Computed values

alpha-Al2O3 (space group R-3c, #167), Rh in an interstitial position, charge 0, spin 1/2, about C1 symmetry, nucleus: Al with 5 O at 1.78 to 2.20 Å and 1 Rh at 2.16 Å, 2.16 Å from the atom with the most spin; DFT-HSE06 (remark: the isotropic part lacks core polarization); isotropic hyperfine parameter a for ²⁷Al -69.7 MHz; ²⁷Al anisotropic hyperfine constant b (A∥ = a + 2b) -1.20 MHz
wurtzite AlN, Zr–vacancy complex (Zr(Al)–V(Al)), charge +1, spin 3/2, about Cs symmetry, nucleus: Al with 4 N at 1.85 to 1.89 Å, 3.83 Å from the atom with the most spin, mean of 2 alike; PBEsol on HSE06 geometries (remark: the ground state is unsure; the isotropic part lacks core polarization); isotropic hyperfine parameter a for ²⁷Al -7.24 MHz; ²⁷Al anisotropic hyperfine constant b (A∥ = a + 2b) 0.43 MHz